Calculated properties

When a surface O atom (bonded to 3 Hf, and to Hf of the adsorbate; 1.1 Å below the adsorbate-free surface's top heavy atom) beside the adsorbed product of the step O-HfBr3* + H2O → O-HfBr2(OH)* + HBr (earlier: HfBr4 binds at O-H and loses Br as HBr) on hydroxylated m-HfO2(-111) with terminal and bridging OH coverages of 2.3 and 2.3 nm⁻² (adsorption density 0.76 nm⁻²) is calculated with r2SCAN+rVV10 (remark: the product may have lower forms), the shortest bond length O-Hf is 2.12 Å, the longest bond length O-Hf is 2.41 Å and the bond length O-Hf (to the adsorbate) is 2.16 Å.